Simulation summary

formula; space group; system; theory; remark; quadrupole coupling eQVzz/h of ²⁷Al [MHz]; net spin on the atom (in its Voronoi cell) [electrons]
wurtzite AlN; P63mc; Hf on Al's site next to Si on Al's site, charge +1, spin 1/2, about C1 symmetry, nucleus: Al with 4 N at 1.87 to 1.95 Å, 3.26 Å from the atom with the most spin; r²SCAN on HSE06 geometries; sensitive to the k-mesh; 4.01; 0.009
alpha-alumina; -; C-La pair (C_O–La_Al), charge -1, spin 1/2, about C1 symmetry, nucleus: Al with 5 O at 1.84 to 2.07 Å and 1 C at 1.91 Å, 1.91 Å from the atom with the most spin; DD-PBE0 on HSE06 geometries; -; -14.5; 0.010